{"compound": "TiCu6Zn5", "space_group": "Cmmm", "method": "r2SCAN", "states at the Fermi level per eV per atom of its element (Ti 3d)": 1.43, "states at the Fermi level per eV per atom of its element (Cu 3d)": 0.071, "states at the Fermi level per eV per atom of its element (Zn 3d)": 0.007}
{"compound": "Y2CoRu3Si4", "space_group": "P-4m2", "method": "r2SCAN", "states at the Fermi level per eV per atom of its element (Y 4d)": 0.53, "states at the Fermi level per eV per atom of its element (Co 3d)": 0.42, "states at the Fermi level per eV per atom of its element (Ru 4d)": 0.58, "states at the Fermi level per eV per atom of its element (Si 3p)": 0.17}
{"compound": "Pt9Zn2Ga", "space_group": "P4/mmm", "method": "r2SCAN", "states at the Fermi level per eV per atom of its element (Pt 5d)": 0.84, "states at the Fermi level per eV per atom of its element (Zn 3d)": 0.016, "states at the Fermi level per eV per atom of its element (Ga 4s)": 0.14, "states at the Fermi level per eV per atom of its element (Ga 4p)": 0.13}
{"compound": "La2FeRhSi2", "space_group": "P-4m2", "method": "r2SCAN", "states at the Fermi level per eV per atom of its element (La 5d)": 0.83, "states at the Fermi level per eV per atom of its element (La 4f)": 0.076, "states at the Fermi level per eV per atom of its element (Fe 3d)": 1.33, "states at the Fermi level per eV per atom of its element (Rh 4d)": 0.54, "states at the Fermi level per eV per atom of its element (Si 3p)": 0.29}
{"compound": "CrIr", "space_group": "Pnma", "method": "r2SCAN", "states at the Fermi level per eV per atom of its element (Cr 3d)": 0.90, "states at the Fermi level per eV per atom of its element (Ir 5d)": 0.60}
{"compound": "HfTi3P4", "space_group": "P3m1", "method": "r2SCAN", "states at the Fermi level per eV per atom of its element (Hf 5d)": 0.42, "states at the Fermi level per eV per atom of its element (Ti 3d)": 0.74, "states at the Fermi level per eV per atom of its element (P 3p)": 0.040}
{"compound": "Hf2AuGa2", "space_group": "P4/mbm", "method": "r2SCAN", "states at the Fermi level per eV per atom of its element (Hf 5d)": 0.41, "states at the Fermi level per eV per atom of its element (Au 5d)": 0.090, "states at the Fermi level per eV per atom of its element (Ga 4s)": 0.016, "states at the Fermi level per eV per atom of its element (Ga 4p)": 0.11}
{"compound": "Ag2SnSe2", "space_group": "C2/c", "method": "r2SCAN+rVV10", "states at the Fermi level per eV per atom of its element (Ag 4d)": 0.003, "states at the Fermi level per eV per atom of its element (Sn 5s)": 0.017, "states at the Fermi level per eV per atom of its element (Sn 5p)": 0.025, "states at the Fermi level per eV per atom of its element (Se 4p)": 0.025}